Calculated properties

Compound  Symmetry  Case  Theory  Remark  Result
niobium monosulfide  P3m1  -  r²SCAN  -  a 3.300 Å; lattice parameter c 3.315 Å
CaCuF5  C2/c  O substituting for F (site 1 of 3), 5% O  r2SCAN+D3(BJ)-ATM  not the ground state  total magnetic moment per cell 9 μB; maximum spin magnetic moment on a single atom 1.262 μB
LaRhGe  C2/m  -  r2SCAN+SOC  -  density of states within about 0.2 eV of the Fermi energy 0.451 states/eV per atom
Mg₄AuCu  I422  neutral gold-on-magnesium antisite defect, supercell size: 48 atoms, reference: pure elements  r²SCAN  -  E_form -0.19 eV